Simulation summary

| Crystal | Symmetry | System | Method | Remark | Smallest-magnitude principal value of the ¹¹⁹Sn hyperfine tensor [MHz] | Principal ¹¹⁹Sn hyperfine coupling constant of intermediate magnitude [MHz] | A(¹¹⁹Sn) principal value (largest in magnitude) [MHz] |
|---|---|---|---|---|---|---|---|
| rutile SnO2 | P42/mnm | Ga on Sn's site, charge +1, spin 1, about C2v symmetry, nucleus: Sn with 6 O at 2.05 to 2.09 Å, 3.57 Å from the atom with the most spin, mean of 4 alike | hybrid DFT (HSE06) | the isotropic part lacks core polarization | 9.35 | 11.0 | 11.3 |